DFT results

Calculations on a sheet of gamma-InSe (space group R3m) (2 layers) with r2SCAN+D3(BJ) yield an E_vac − E_VBM of 5.9 eV.
With r²SCAN, we obtain for the (001) surface of SnS (space group P212121) (19.4 Å film) (remark: doubtful: the cells may differ in a second way, such as a distortion that only some of them made, so their differences needn't come from the stated change) an E_vac − E_VBM of 4.4 eV. As measured, SnS (Pnma) has an ionisation energy of 4.71 eV (single crystal, 300 K, XPS).
With HSE03, we obtain for the (100) facet of monoclinic ordered Mg0.4Cd0.6Te (space group C2) (20.4 Å thin film) an E_vac − E_VBM of 5.6 eV.
With GGA-PBEsol, we obtain for the (100) facet of tetragonal CaCu2GeSe4 (space group I-42m) (6.1 Å thin film) an E_vac − E_VBM of 4.8 eV.